DFT results

According to ωB97M-V//r2SCAN+rVV10, the reaction O-SiMe3* + SiCl4 → O-SiCl3* + SiMe3Cl (inhibitor's displacement; following O-H* + SiMe3(NMe2) → O-SiMe3* + HNMe2; the grafted Si is bonded to one O of the surface) on α-cristobalite SiO2(101) with 4.9 single silanols per nm² (1.63 nm² cell) (remark: not checked against measurements) has an activation barrier (from the adsorbed state) of 2.74 eV, a transition-state energy (relative to the separated reactants) of 2.25 eV, a reverse barrier (from the adsorbed products) of 2.91 eV and an overall barrier (largest rise from any state to a later one, desorption included) of 2.74 eV.